{"formula": "clean Ir(111) surface", "case": "O atom (bonded to C; one of 3 alike) of intact adsorbed Co(CO)3(NO), surface concentration Γ = 0.98 nm⁻²", "xc": "r²SCAN+rVV10", "remark": "at best metastable, as a reacted form is lower", "bond length O-C [Å]": 1.17, "height above the adsorbate-free surface's top heavy atom [Å]": 3.0}
{"formula": "formation of SiHI₂ and OH from SiH₂I₂ and a free O atom via gas-phase abstraction", "xc": "ωB97X-D3(BJ)", "O-H distance (new bond in the second product) [Å]": 0.98, "O-H Mayer bond order (new bond in the second product)": 0.99, "Hirshfeld charge on the O in the second product [e]": -0.17}
{"formula": "monoclinic HfO2", "sg": "P21/c", "case": "Sr on Hf's site next to interstitial H, charge 0, spin 1/2, about C1 symmetry, nucleus: H with 1 O at 0.97 Å, 1 Hf at 2.36 Å and 1 Sr at 2.75 Å, part of the defect, 3.88 Å from the atom with the most spin", "xc": "DD-PBE0 on HSE06 geometries", "remark": "this charge is never the stable one", "isotropic ¹H hyperfine coupling a [MHz]": 0.00, "axial ¹H hyperfine coupling b (A∥ = a + 2b) [MHz]": 0.98, "net spin on the atom (in its Voronoi cell) [electrons]": 0.000}
{"formula": "GaF₃ (011̄2) with one GaF₃ unit added", "case": "reaction GaBr* + F* + SiBr4(g) → GaBr2* + SiFBr3(g) at the added Ga atom (originally bonded to 6 F), surface unit cell of 2.01 nm²", "xc": "HSE06-D3(BJ)//r²SCAN+rVV10", "remark": "not checked against measurements; a state may be metastable", "reaction energy of the ligand's uptake [eV]": -0.85}
{"formula": "NH₂- and NH-covered beta-phase Si₃N₄(101̄0) (4.5 and 4.5 per nm², respectively)", "case": "Hf atom (bonded to 4 N, and to 2 N of the surface) of intact adsorbed Hf(NMe2)4, surface concentration Γ = 0.76 nm⁻²", "xc": "r²SCAN on r²SCAN+rVV10 geometries", "Bader charge of Hf (ground state) [e]": 2.45, "Bader charge of Hf (with the core hole, counting its charge) [e]": 2.44, "adsorbate's gain of Bader electrons with the core hole (which overstates the charge transfer)": 0.17}
{"formula": "hexagonal La2O3", "sg": "P-3m1", "case": "Sn on La's site, charge -2, spin 1/2, about C1 symmetry, nucleus: O with 5 La at 2.40 to 2.83 Å, 3.41 Å from the atom with the most spin", "xc": "PBEsol on HSE06 geometries", "remark": "this charge is never the stable one", "isotropic ¹⁷O hyperfine coupling a [MHz]": -6.38, "axial ¹⁷O hyperfine coupling b (A∥ = a + 2b) [MHz]": -2.15, "quadrupole coupling eQVzz/h of ¹⁷O [MHz]": 1.24, "net spin on the atom (in its Voronoi cell) [electrons]": 0.021}
{"formula": "ligand-exchange equilibrium [Cu(C₂H₈N₂)₂(H₂O)₂]²⁺ + C₂H₈N₂ ⇌ [Cu(C₂H₈N₂)₃]²⁺ + 2 H₂O in water", "case": "ligand, in any protonation state: ethylenediamine", "xc": "r²SCAN-D4/SMD//B3LYP-D4 with no outer waters", "remark": "the same calculation in ωB97M-V/SMD missed its lab check; the method's mean absolute error on like measurements is 10.1 log units", "log10 of the binding constant at 25 °C": 1.2}
{"formula": "H-Ge(111) surface with each top Ge atom singly terminated", "case": "etch step F2(g) → F (on a further Ge) + F (on the site's neighbour Ge and the site's own Ge), with the surface's Ge-Ge (the named bond) parted (the first reaction of F2 near the Ge-Ge back bond of (*Ge)2GeF2; once the site has reacted with 1 HF), 1.25 nm² supercell", "xc": "r²SCAN+rVV10", "remark": "its k-points omit Γ, so the gap may be too wide", "highest occupied level of the slab (before the step, relative to vacuum) [eV]": -5.20, "lowest unoccupied level of the slab (before the step, relative to vacuum) [eV]": -3.65}
{"formula": "amorphous SiO₂ surface carrying 4.1 × 10¹⁴ OH/cm²", "case": "band of the bend of OH bonded to Si (mixed with the Si-O stretch of OH bonded to Si; 2 modes per cell) at the reacting site before the step O-H* + O-HfI3* → (O)2HfI2* + HI (earlier: HfI4 binds at O-H and loses I as HI), 1.5 nm² supercell", "xc": "r²SCAN+rVV10", "remark": "one small patch, and a learned potential made the glass", "share of the named motion in the band [%]": 58}
{"formula": "step CH₂CCHNCH* → CH₂CCHN* + CH* on the θ phase of CuAl₂, (101) facet, Al/Cu-terminated", "xc": "harmonic transition-state theory on r²SCAN+rVV10//rev-vdW-DF2", "remark": "the same calculation in rev-vdW-DF2 missed its lab check on barriers; the surface itself rearranges", "log10 of the forward rate constant in s⁻¹ (200 °C)": 0.6, "log10 of the forward rate constant in s⁻¹ (300 °C)": 2.9, "log10 of the forward rate constant in s⁻¹ (400 °C)": 4.4, "log10 of the backward rate constant in s⁻¹ (300 °C, per site at unit coverages)": -0.1}
{"formula": "initially bare TiN(100), after 5.6 exchanges per nm² of N for O", "case": "one impact of a neutral 25 eV Ar atom, incident along the normal, on a line that passes 1.02 Å from O at the top and 1.35 Å from Ti 0.2 Å below the top, slab at 0 K, depths below the host's highest atom, negative above it", "xc": "r²SCAN molecular dynamics", "remark": "one trajectory, not a mean", "kinetic energy of the slab (at 1.2 fs) [eV]": 0.00, "kinetic energy of the slab (at 7.1 fs) [eV]": 0.00, "kinetic energy of the slab (at 13 fs) [eV]": 0.00, "kinetic energy of the slab (at 18.9 fs) [eV]": 0.05, "kinetic energy of the slab (at 26.3 fs) [eV]": 1.77, "kinetic energy of the slab (at 31.9 fs) [eV]": 6.20}
{"formula": "amorphous Ga2O3", "case": "Ga atom (bonded to 4 O; 3.73 Å from the defect) at an O vacancy with one H 3.0 Å away (charge -1; as H on metal; the missing O was bonded to 3 Ga; the metals nearest to the vacant site are Ga at 1.5 Å, Ga at 1.8 Å, Ga at 2.3 Å, Ga at 3.2 Å and Ga at 3.5 Å)", "xc": "HSE06 on r²SCAN geometries", "remark": "such values missed their lab check; a learned potential made the glass; metals trap two of the electrons", "quadrupole coupling C_Q of ⁷¹Ga [MHz]": -23.5}
{"formula": "protolytic elimination of H₂ from RhH(CO)₄ + CH₃SH to form Rh(CH₃S)(CO)₄ in the gas phase", "xc": "ωB97X-D3(BJ)", "Rh-H distance (reacting bond in the first reactant) [Å]": 1.58, "Rh-H Mayer bond order (reacting bond in the first reactant)": 0.78, "Hirshfeld charge on the Rh in the first reactant [e]": 0.16, "H-S distance (reacting bond in the second reactant) [Å]": 1.34, "H-S Mayer bond order (reacting bond in the second reactant)": 0.98}
{"formula": "reactant adduct in the vapor-phase protolysis step Al(C₂H₅)₂I + HI → Al(C₂H₅)I₂ + C₂H₆", "case": "singlet state", "xc": "r²SCAN-D4//ωB97X-D3(BJ)", "remark": "not checked against measurements", "enthalpy at 298 K relative to the separated reactants [kJ/mol]": -22.5}
{"formula": "one He atom on free-standing monolayer 1H-MoS2 with a hole of one ring (three Mo and three S columns)", "xc": "transition-state theory on r²SCAN+rVV10", "remark": "not checked against measurements; the empty sheet may be in a higher spin state; rough, by a factor of ten or more; no tunnelling", "log10 of the rate of crossing the barrier through the sheet in s⁻¹ (per opening, from the gas at 1 bar, 25 °C)": 7.1, "log10 of the prefactor for crossing the barrier through the sheet in s⁻¹ (per opening, from the gas at 1 bar, 25 °C)": 7.6, "log10 of the rate of crossing the barrier through the sheet in s⁻¹ (per opening, from the gas at 1 bar, 400 °C)": 7.6, "log10 of the prefactor for crossing the barrier through the sheet in s⁻¹ (per opening, from the gas at 1 bar, 400 °C)": 7.8}
{"formula": "diffusion of the interstitial C along the coincidence interface of Si-terminated NiSi2(111) with Si-terminated 3C-SiC(111)", "case": "matched at 9:13 surface cells, rotated by 13.9°, SiC strained by 2.9% and 2.9%", "xc": "RPBE", "remark": "the same calculation in r2SCAN missed its lab check; an idealized interface; some host atoms leave their sites in the lowest form", "segregation energy from the same defect in bulk NiSi2 (negative if bound) [eV]": -1.68}
{"formula": "monoclinic zirconium oxide", "sg": "P2₁/c", "case": "O-site N next to O-site C, charge 0, spin 1/2, on the O site with 4 Zr at a mean 2.21 Å and the O site with 3 Zr at a mean 2.09 Å, about C1 symmetry, nucleus: Zr with 6 O at 2.07 to 2.31 Å and 1 C at 2.41 Å, 3.69 Å from the atom with the most spin", "xc": "HSE06", "remark": "this charge is never the stable one; the isotropic part lacks core polarization", "axial ⁹¹Zr hyperfine coupling b (A∥ = a + 2b) [MHz]": -5.96}
{"formula": "hafnium zirconate", "sg": "Pc", "case": "O-site N next to Hf-site Ga, polar orthorhombic phase, Hf and Zr in alternate (001) planes, charge +1, spin 1/2, on the O site with 2 Hf and 1 Zr at a mean 2.11 Å, about C1 symmetry, nucleus: Hf with 7 O at 2.08 to 2.30 Å, 3.07 Å from the atom with the most spin", "xc": "DD-PBE0 on HSE06 geometries", "remark": "the isotropic part lacks core polarization", "isotropic ¹⁷⁷Hf hyperfine coupling a [MHz]": 23.0, "axial ¹⁷⁷Hf hyperfine coupling b (A∥ = a + 2b) [MHz]": 2.26}
{"formula": "H adatom on the Al-terminated Al₃Ti(110) surface", "case": "most favorable site of the most weakly adsorbed atom at a surface coverage of 10.0 H atoms per nm² (7 per supercell), the rest left on the surface", "xc": "rev-vdW-DF2", "height of H above the clean surface's top atoms [Å]": 0.09, "distance from H to the nearest Al [Å]": 1.80, "distance from H to the nearest Ti [Å]": 1.90, "distance from H to the nearest other H of the layer [Å]": 2.61, "Bader charge of H [e]": -0.79}
{"formula": "Si vacancy with added H near the interface of pseudomorphic Si0.75Ge0.25 on Si(001)", "case": "at a depth of 3.4 Å in the Si₀.₇₅Ge₀.₂₅ from interface 1", "xc": "HSE06", "remark": "one site in one model", "net spin moment (charge state -1) [μB]": 0.00, "length of the H atom's shortest bond, to Si (charge state -1) [Å]": 1.490, "intrinsic atomic orbital (IAO) charge of the H atom (charge state -1) [e]": -0.09}
{"formula": "amorphous In-Ga oxide (In:Ga = 1:2)", "case": "O atom (neighbours Ga at 1.88 Å (which has 4 O), Ga at 2.01 Å (5 O), In at 2.16 Å (5 O), In at 2.45 Å (5 O); 1.63 Å from the defect) at an O vacancy (charge +2; the missing O was bonded to 2 In and 1 Ga; nearest metals In at 2.1 Å, Ga at 2.2 Å, In at 2.5 Å, In at 2.9 Å and In at 3.1 Å), 1 eV broadening, energy scale calibrated to ZnO's measured peak", "xc": "r²SCAN with half a core hole", "remark": "such values missed their lab check; a learned potential made the glass; includes a lasting rearrangement of the glass", "onset of the O K-edge absorption (where the cross-section reaches 0.25 Mb) [eV]": 532.30, "centroid of the O K-edge absorption (over 528 to 548 eV) [eV]": 538.59, "peak energy of the O K-edge absorption (the only peak) [eV]": 536.7}
{"formula": "amorphous In-Ga-Zn oxide (In:Ga:Zn = 2:3:1)", "case": "O atom (bonded to 3 Ga at 1.86 to 2.10 Å), defect-free, quenched sample 4", "xc": "r2SCAN", "remark": "such values missed their lab check; a learned potential made the glass; the sign means little, as η is near 1", "quadrupole coupling C_Q of ¹⁷O [MHz]": 3.93, "field-gradient asymmetry η": 0.92}
{"formula": "WOCl₄* → WOCl₃* + Cl* on the Si-terminated tetragonal WSi₂(112) surface with 4.8 CH₃/nm² preadsorbed", "case": "1.24 nm² surface supercell", "xc": "optB88-vdW//rev-vdW-DF2", "remark": "the same calculation in rev-vdW-DF2 missed its lab check on clean surfaces' barriers; the surface itself rearranges; the layer rearranges into a higher form than its reference, and a lower one may exist; DFT didn't follow the whole path", "energy of the transition state relative to the gas-phase reactant [eV]": 0.52}
{"formula": "H in place of one Rh atom in the top plane of the Rh(110) surface", "case": "H sits at the side of the vacancy, whose formation is included", "xc": "BEEF-vdW on rescaled rev-vdW-DF2 geometries", "remark": "the same calculation in rev-vdW-DF2 missed its lab check on pure metals", "substitution energy (H taken from gaseous ½ H2, Rh returned to solid Rh) [eV]": 0.26, "segregation energy (from the like site 5.2 Å deep, negative if this site is favored) [eV]": -1.41}